Relaxed structures from a DFT study of a Si dangling bond (backed by three Si) near the interface of Al2O3 on Si(001)

They can include metastable forms and reference structures, such as a clean host or a free molecule. Learned potentials proposed many of the starting structures, and made any amorphous part.

A reaction's end (Al54H4O93Si104), relaxed in r2SCAN:
255
Lattice="10.8885 0 0 0 10.8885 0 0.0498 0.3116 31.9149" pbc="T T T"
O 1.471 4.262 0.018
O 4.057 7.107 0.099
Si 0.25 5.304 0.518
Si 5.123 5.929 0.525
Si 6.02 10.442 0.49
Si 8.379 2.587 0.552
Si 7.758 8.779 0.634
Si 10.711 0.445 0.684
Si 2.581 3.206 0.682
Si 3.058 8.266 0.702
Si 6.884 1.345 1.847
Si 1.402 6.973 1.799
Si 6.829 6.984 1.829
Si 1.454 1.565 1.947
Si 9.586 4.173 1.873
Si 9.513 9.707 1.888
Si 4.125 4.353 1.977
Si 4.328 9.69 1.992
Si 2.87 0.176 3.229
Si 5.542 2.858 3.152
Si 8.234 5.608 3.158
Si 0.064 8.33 3.173
Si 0.037 2.871 3.32
Si 2.734 5.678 3.307
Si 8.234 0.153 3.353
Si 5.569 8.284 3.365
Si 6.889 4.235 4.544
Si 1.451 9.693 4.55
Si 4.187 1.556 4.599
Si 1.414 4.265 4.642
Si 9.59 6.974 4.562
Si 9.601 1.516 4.686
Si 4.138 6.975 4.672
Si 6.91 9.656 4.707
Si 0.114 0.146 5.97
Si 5.526 0.18 5.99
Si 2.809 2.899 5.968
Si 8.232 2.913 5.982
Si 0.058 5.635 5.974
Si 5.53 5.582 5.952
Si 8.283 8.304 6.015
Si 2.787 8.36 5.982
Si 1.46 1.523 7.338
Si 4.175 4.247 7.33
Si 9.602 4.267 7.345
Si 6.89 6.942 7.341
Si 1.439 6.987 7.343
Si 4.154 9.707 7.348
Si 9.652 9.685 7.345
Si 6.892 1.539 7.356
Si 2.809 0.171 8.721
Si 8.288 0.17 8.691
Si 0.084 2.89 8.691
Si 5.524 2.904 8.705
Si 2.824 5.618 8.684
Si 8.256 5.613 8.723
Si 0.104 8.346 8.722
Si 5.533 8.333 8.689
Si 1.458 4.255 10.04
Si 6.925 9.69 10.041
Si 4.182 1.532 10.061
Si 9.625 1.532 10.09
Si 6.899 4.248 10.074
Si 4.184 6.969 10.069
Si 9.622 6.997 10.069
Si 1.445 9.707 10.098
Si 5.604 0.203 11.386
Si 2.796 2.873 11.403
Si 8.237 2.883 11.448
Si 0.104 5.63 11.393
Si 5.585 5.636 11.44
Si 2.822 8.335 11.422
Si 8.268 8.347 11.447
Si 0.085 0.174 11.483
Si 4.22 4.206 12.705
Si 9.605 4.293 12.736
Si 4.251 9.719 12.684
Si 1.455 1.548 12.834
Si 1.442 6.979 12.784
Si 6.92 1.508 12.87
Si 6.956 6.984 12.853
Si 9.574 9.718 12.86
Si 2.88 5.567 14.008
Si 2.929 0.149 14.069
Si 10.886 2.933 14.117
Si 5.588 8.44 14.108
Si 5.524 2.893 14.173
Si 8.33 5.593 14.223
Si 0.053 8.33 14.169
Si 8.25 0.18 14.336
Si 1.488 4.25 15.346
Si 4.234 6.977 15.285
Si 1.507 9.735 15.363
Si 6.924 4.193 15.549
Si 4.159 1.531 15.568
Si 9.653 1.609 15.666
Si 9.64 6.989 15.662
Si 6.816 9.703 15.723
Si 0.662 0.614 16.615
Si 2.226 2.384 16.559
Si 2.722 8.157 16.582
Si 0.544 5.854 16.73
Si 5.772 5.892 16.654
Si 8.018 8.118 17.028
Si 5.62 0.449 17.081
Si 8.029 2.702 17.073
O 1.597 7.066 17.145
O 6.909 6.917 17.306
O 6.991 1.383 17.534
H 4.982 5.346 17.775
O 3.501 8.784 17.853
O 2.222 2.58 18.226
O 0.412 5.115 18.19
O 8.569 8.75 18.408
H 1.131 9.677 18.365
O 8.323 3.327 18.513
O 5.187 0.375 18.72
Al 1.529 0.94 19.017
Al 1.015 3.679 19.209
O 1.311 9.974 19.27
Al 7.001 0.87 19.416
Al 3.718 8.212 19.465
O 8.765 0.589 19.627
O 0.306 2.089 19.627
O 5.406 7.581 19.59
O 2.429 4.743 19.654
O 5.35 4.675 19.836
Al 1.106 6.054 19.764
O 7.876 5.58 19.871
Al 8.623 9.619 19.947
Al 6.213 6.114 20.045
O 2.188 7.499 20.035
O 10.639 7.196 20.143
Al 7.631 3.747 20.158
O 6.562 2.287 20.314
O 6.887 10.132 20.31
O 2.763 0.952 20.387
Al 4.374 11.079 20.371
O 0.166 4.69 20.539
Al 0.771 8.689 20.495
Al 9.825 1.605 20.608
Al 3.844 4.406 20.58
Al 9.074 6.58 20.724
O 4.248 9.379 20.682
O 10.13 9.606 20.853
Al 6 8.686 20.968
O 8.052 8.075 21.093
O 9.05 3.112 21.192
O 4.037 2.955 21.562
O 6.073 6.606 21.787
O 5.191 0.701 21.874
Al 2.664 1.863 21.943
O 10.604 0.933 22.026
Al 5.789 2.477 22.042
O 3.398 5.46 22.031
O 6.885 4.038 22.058
Al 10.416 4.387 22.142
O 1.347 9.229 22.14
O 1.438 3.13 22.325
O 9.045 5.654 22.257
Al 10.578 10.055 22.548
O 6.188 9.12 22.733
Al 4.629 6.451 22.766
O 7.32 1.648 22.899
Al 8.187 8.421 22.891
Al 6.634 10.912 22.874
Al 8.28 3.097 22.985
Al 2.14 4.62 22.973
O 0.694 5.595 23.041
Al 7.194 5.553 23.11
O 9.977 8.287 23.194
O 8.335 10.202 23.226
O 2.122 0.907 23.31
O 3.955 7.95 23.262
Al 2.409 8.761 23.425
Al 0.369 1.785 23.537
O 10.025 3.146 23.479
O 5.248 2.724 23.934
O 5.462 5.561 24.003
Al 10.882 6.97 23.954
O 7.625 7.135 23.964
O 10.686 10.846 24.247
O 7.906 4.324 24.325
Al 4.963 9.174 24.269
O 2.955 4.098 24.419
O 5.721 10.823 24.482
O 1.444 7.831 24.581
Al 4.716 4.189 24.7
O 3.195 9.78 24.69
Al 9.072 10.497 24.836
Al 2.149 0.449 25.074
Al 5.064 1.421 25.07
O 1.023 2.041 25.306
O 10.228 6.136 25.358
Al 8.842 5.043 25.596
O 5.679 8.286 25.647
O 3.438 1.572 25.696
Al 7.368 7.67 25.652
O 8.505 9.056 25.693
Al 2.291 3.156 25.86
O 8.53 0.626 26.182
Al 1.963 8.422 26.213
O 7.7 6.089 26.448
O 1.419 10.21 26.415
O 5.859 2.024 26.547
O 4.461 4.334 26.478
O 1.826 4.914 26.534
O 9.847 4.21 26.817
O 3.44 7.434 26.764
Al 0.257 5.727 26.916
Al 3.364 5.696 27.063
Al 7.329 1.375 27.18
O 0.764 7.508 27.185
Al 5.159 8.105 27.421
Al 8.201 9.746 27.367
O 2.707 2.89 27.736
Al 4.706 2.86 27.671
O 7.229 8.279 27.68
Al 0.392 10.855 27.729
O 9.916 9.716 27.946
Al 9.651 2.967 28.003
O 7.939 2.64 28.192
Al 7.595 6.579 28.175
O 7.026 10.882 28.207
O 10.598 1.509 28.336
O 5.63 6.534 28.257
O 4.662 9.418 28.39
O 9.413 6.881 28.54
Al 10.616 8.127 28.489
O 0.5 5.217 28.68
O 4.412 1.347 28.764
O 3.296 5.273 28.847
Al 2.683 1.533 28.944
Al 1.888 4.186 28.897
O 1.783 10.93 28.915
O 5.579 3.77 28.954
Al 5.436 10.749 29.124
O 7.942 5.214 29.296
Al 4.982 5.395 29.417
Al 7.259 3.631 29.543
Al 9.797 5.401 29.624
O 9.897 3.507 29.686
O 1.633 2.679 29.902
O 0.552 8.581 29.882
Al 10.836 2.064 30.185
Al 1.4 9.936 30.369
O 5.712 10.932 30.836
O 0.397 0.422 31.031
O 5.528 5.554 31.026
O 7.537 3.163 31.163
O 10.296 6.014 31.163
H 8.233 8.721 31.163
H 3.447 2.903 31.511
O 2.638 9.616 31.477
O 9.795 1.988 31.883

A reaction's end (Al54H4O93Si104), relaxed in HSE06:
255
Lattice="10.8885 0 0 0 10.8885 0 0.0498 0.3116 31.9149" pbc="T T T"
O 1.445 4.248 0.077
O 4.04 7.105 0.127
Si 0.233 5.299 0.541
Si 5.113 5.933 0.533
Si 6.013 10.437 0.508
Si 8.378 2.59 0.56
Si 10.707 0.465 0.691
Si 2.562 3.2 0.719
Si 3.04 8.259 0.724
Si 7.75 8.784 0.668
Si 1.389 6.968 1.822
Si 6.813 6.987 1.849
Si 6.882 1.346 1.854
Si 9.569 4.176 1.895
Si 9.511 9.72 1.903
Si 1.439 1.566 1.983
Si 4.122 4.353 1.988
Si 4.315 9.689 2.004
Si 2.863 0.176 3.248
Si 5.54 2.859 3.162
Si 8.22 5.613 3.176
Si 0.057 8.337 3.187
Si 0.023 2.878 3.342
Si 2.731 5.677 3.321
Si 8.23 0.161 3.365
Si 5.558 8.289 3.38
Si 4.184 1.56 4.609
Si 6.881 4.236 4.558
Si 9.583 6.979 4.572
Si 1.446 9.694 4.565
Si 9.591 1.521 4.705
Si 1.41 4.269 4.655
Si 4.131 6.978 4.686
Si 6.905 9.661 4.714
Si 0.11 0.151 5.98
Si 5.524 0.185 5.998
Si 2.806 2.903 5.976
Si 8.225 2.918 5.996
Si 0.054 5.642 5.982
Si 5.526 5.586 5.962
Si 8.279 8.31 6.023
Si 2.783 8.363 5.995
Si 1.458 1.527 7.345
Si 4.172 4.251 7.338
Si 6.888 6.947 7.347
Si 6.888 1.544 7.366
Si 9.6 4.273 7.352
Si 1.435 6.991 7.352
Si 4.153 9.712 7.354
Si 9.649 9.689 7.352
Si 2.809 0.176 8.724
Si 8.287 0.176 8.696
Si 0.084 2.896 8.694
Si 5.522 2.91 8.711
Si 2.823 5.623 8.689
Si 8.256 5.62 8.726
Si 5.533 8.339 8.692
Si 0.102 8.352 8.727
Si 1.46 4.259 10.042
Si 6.927 9.695 10.043
Si 4.182 1.537 10.065
Si 9.627 1.538 10.091
Si 6.899 4.254 10.075
Si 4.185 6.975 10.07
Si 9.623 7.002 10.072
Si 1.446 9.713 10.099
Si 5.608 0.209 11.384
Si 2.798 2.878 11.404
Si 8.239 2.89 11.444
Si 0.109 5.636 11.392
Si 5.587 5.644 11.438
Si 2.825 8.342 11.421
Si 8.271 8.353 11.447
Si 0.089 0.181 11.482
Si 4.223 4.213 12.7
Si 9.61 4.297 12.729
Si 4.255 9.726 12.68
Si 1.459 1.553 12.835
Si 1.447 6.986 12.78
Si 6.96 6.99 12.85
Si 6.924 1.517 12.864
Si 9.579 9.725 12.855
Si 2.886 5.574 14
Si 2.938 0.159 14.066
Si 10.889 2.938 14.11
Si 5.593 8.446 14.101
Si 5.531 2.904 14.166
Si 8.339 5.6 14.213
Si 0.06 8.337 14.161
Si 8.258 0.189 14.324
Si 1.489 4.258 15.331
Si 4.246 6.978 15.279
Si 1.52 9.738 15.353
Si 6.938 4.2 15.537
Si 4.166 1.544 15.559
Si 9.662 1.611 15.656
Si 9.648 6.996 15.651
Si 6.826 9.715 15.707
Si 2.226 2.394 16.539
Si 0.676 0.619 16.599
Si 5.794 5.901 16.646
Si 2.732 8.155 16.572
Si 0.55 5.86 16.723
Si 8.031 8.133 17.011
Si 5.636 0.463 17.065
Si 8.039 2.706 17.06
O 1.601 7.071 17.117
O 6.921 6.939 17.284
O 7.005 1.389 17.518
H 5.026 5.349 17.778
O 3.504 8.768 17.85
O 2.203 2.592 18.204
O 0.427 5.127 18.186
O 8.581 8.764 18.388
H 1.125 9.685 18.366
O 8.33 3.328 18.5
O 5.202 0.386 18.7
Al 1.527 0.945 19.003
Al 1.012 3.68 19.204
O 1.297 9.978 19.269
Al 7.01 0.875 19.403
Al 3.709 8.209 19.464
O 8.769 0.587 19.623
O 0.31 2.088 19.626
O 5.392 7.568 19.622
O 2.416 4.736 19.678
O 5.324 4.683 19.838
Al 1.097 6.049 19.767
O 7.866 5.572 19.872
Al 8.624 9.617 19.935
O 2.176 7.498 20.028
Al 7.646 3.74 20.148
Al 6.205 6.102 20.073
O 10.632 7.191 20.146
Al 4.383 0.207 20.345
O 6.566 2.292 20.299
O 6.892 10.133 20.287
O 2.773 0.965 20.364
O 0.15 4.685 20.529
Al 0.762 8.684 20.49
Al 9.83 1.6 20.604
Al 3.834 4.404 20.597
Al 9.066 6.575 20.723
O 4.249 9.397 20.653
Al 5.992 8.709 20.949
O 10.122 9.599 20.852
O 8.043 8.07 21.081
O 9.05 3.103 21.185
O 4.039 2.948 21.567
O 6.084 6.575 21.809
O 5.2 0.702 21.852
Al 2.665 1.855 21.933
O 10.602 0.923 22.02
Al 5.796 2.474 22.032
O 3.399 5.452 22.05
O 6.889 4.028 22.056
Al 10.412 4.385 22.136
O 1.337 9.211 22.139
O 1.447 3.123 22.328
O 9.044 5.649 22.252
Al 10.574 10.046 22.545
O 6.179 9.119 22.715
Al 4.636 6.443 22.777
O 7.317 1.645 22.894
Al 8.18 8.413 22.88
Al 6.628 10.91 22.866
Al 8.28 3.094 22.974
Al 2.137 4.611 22.981
O 0.691 5.587 23.034
Al 7.193 5.546 23.108
O 9.97 8.281 23.193
O 8.322 10.192 23.224
O 2.114 0.891 23.291
O 3.953 7.946 23.253
Al 2.403 8.748 23.42
Al 0.373 1.778 23.523
O 10.026 3.137 23.462
O 5.249 2.721 23.935
Al 10.879 6.963 23.948
O 5.462 5.553 24.015
O 7.621 7.132 23.959
O 10.676 10.84 24.241
O 7.918 4.322 24.318
Al 4.956 9.169 24.26
O 2.947 4.111 24.439
O 5.706 10.818 24.462
O 1.443 7.819 24.577
Al 4.714 4.181 24.701
O 3.184 9.765 24.682
Al 9.065 10.48 24.829
Al 2.14 0.437 25.058
Al 5.064 1.415 25.063
O 1.03 2.03 25.29
O 10.245 6.119 25.354
Al 8.849 5.04 25.591
Al 7.365 7.667 25.646
O 5.677 8.288 25.64
O 3.435 1.556 25.666
O 8.51 9.04 25.686
Al 2.31 3.124 25.853
O 8.503 0.593 26.183
Al 1.962 8.415 26.208
O 7.714 6.091 26.441
O 1.423 10.205 26.418
O 4.475 4.325 26.478
O 5.852 2.003 26.551
O 1.834 4.874 26.601
O 9.846 4.205 26.815
O 3.441 7.426 26.758
Al 0.255 5.722 26.921
Al 3.391 5.69 27.064
Al 7.323 1.36 27.19
O 0.764 7.501 27.181
Al 5.169 8.105 27.419
Al 8.201 9.747 27.351
O 2.744 2.86 27.714
Al 4.72 2.855 27.682
O 7.227 8.275 27.662
Al 0.4 10.85 27.737
O 9.916 9.718 27.927
Al 9.65 2.966 28.004
O 7.94 2.632 28.188
O 5.635 6.529 28.249
Al 7.601 6.578 28.166
O 7.032 10.872 28.221
O 10.603 1.51 28.331
O 4.678 9.41 28.397
O 9.41 6.89 28.549
Al 10.613 8.132 28.478
O 0.489 5.223 28.681
O 4.426 1.343 28.786
Al 1.89 4.19 28.804
O 3.311 5.261 28.836
Al 2.697 1.538 28.949
O 1.789 10.941 28.925
O 5.594 3.769 28.96
Al 5.444 10.738 29.141
O 7.949 5.214 29.287
Al 4.992 5.392 29.417
Al 7.277 3.63 29.545
Al 9.8 5.405 29.629
O 9.89 3.505 29.683
O 1.639 2.708 29.861
O 0.54 8.616 29.861
Al 10.855 2.08 30.177
Al 1.396 9.951 30.378
O 5.715 10.913 30.853
O 0.412 0.452 31.043
O 5.516 5.574 31.029
O 7.543 3.176 31.17
O 10.296 6.002 31.175
H 8.229 8.722 31.202
H 3.398 2.88 31.539
O 2.607 9.603 31.502
O 9.799 2.003 31.892
